Simulation summary

crystal  space group  case  functional  remark  result  expt.
Os₉O₁₀  P-1, No. 2  keeping the Fe₉O₁₀ lattice  PBEsol  -  density of states N(E) averaged over approximately EF ± 0.4 eV 0.512 states/eV per atom  -
Y3Fe2Co6Ni  R-3m  -  r2SCAN  -  volume 15 Å³/atom  -
In₂Ga₂As₃Sb  Fmm2, No. 42  -  SCAN+rVV10  -  volume 27 Å³/atom  -
Pd₆PbSb  P4/mmm, No. 123  -  WC  -  density of states N(E) averaged over approximately EF ± 0.2 eV 0.485 states/eV per atom  -
La₄ZnAg₂Ga  R-3m, No. 166  -  PBEsol  -  volume 26 Å³/atom  -
Rh₆FeCuGa₈  I4/mmm, No. 139  -  PBEsol+DMFT  -  largest local d moment surviving at long times in the paramagnet 1.224 μB; maximum instantaneous local moment of a d shell 1.968 μB; quasiparticle mass enhancement 1.940  -
Cd5SSeTe3  R3m  +3% biaxial strain in the (0001) plane  PBEsol  -  energy relative to the unstrained structure 12.15 meV atom⁻¹; ⟨σ∥⟩ (tension positive) 2.162 GPa  -
Rb₂AgRuF₆  Fm-3m, No. 225  -  r2SCAN+SOC  -  largest single-site spin moment (m_max) 0.820 μB; largest absolute orbital contribution to an atom's magnetic moment 0.418 μB  -
Ag2AuIn4  C2/m  on the lattice of Pd2AuIn4  PBEsol  -  density of states N(E) averaged over approximately EF ± 0.2 eV 0.348 states/eV per atom  -
Zn₂GePbAs₄  I-42m, No. 121  -  r2SCAN  -  volume 24 Å³/atom  -
Pb₄SnS₃Se₂  I4/mmm, No. 139  at 2 GPa  r2SCAN  -  length of lattice vector a 4.221 Å; cell parameter along the c axis 29.79 Å; D_calc 7.519 g/cm3; nearest-neighbor distance averaged over all atoms 2.937 Å; shortest Pb–X distance (X in the first shell) 2.917 Å; longest center-to-vertex distance in the Pb coordination polyhedron 3.069 Å  -
KGaSnS₄  I-4, No. 82  -  PBEsol+D3(BJ)  without LO-TO splitting  highest-frequency Γ mode without LO–TO splitting 364 1/cm  -
B1 InSe  -  -  HSE06  -  formation energy from the elements -0.5 eV per atom  InSe (phase not stated): formation enthalpy -28 kcal/mol (298 K)
Pt₂ZnGe₂  P-3m1, No. 164  -  HSE03  -  volume 17 Å³/atom  -
CsPbBr₃  Cmcm, No. 63  -  HSE06  -  computed lowest direct bandgap 3.748 eV  -
ScHfMn₄  P4/mmm, No. 123  -  PET-OMat-S (machine-learned potential)  -  arithmetic mean of the Voigt and Reuss shear moduli 63.77 GPa; VRH-averaged elastic modulus E 164.0 GPa; second-order elastic constant C11 244.1 GPa; second-order elastic constant C12 63.64 GPa; second-order elastic constant C13 75.52 GPa; second-order elastic constant C33 231.0 GPa  -